First-principles data

Calculations on the reaction O-Mn(EtCp)* + H2 → O-MnH* + EtCpH (co-reactant's ligand exchange; following O-H* + Mn(EtCp)2 → O-Mn(EtCp)* + EtCpH; the grafted Mn is bonded to one O and one OH of the surface) on low-cristobalite SiO2(101) with 4.9 single silanol groups per square nanometre (in-plane supercell area 1.63 nm²) with HSE06-D3(BJ)//r2SCAN+rVV10 (remark: r2SCAN+rVV10 missed its lab check on barriers) yield an Ea from the adsorbed state of 1.05 eV, a relative energy of the transition state (zero = separated reactants) of 0.99 eV, a reverse activation barrier measured from the adsorbed final state of 0.63 eV and an effective energy barrier including the desorption step (largest climb from any state to any later state) of 1.30 eV.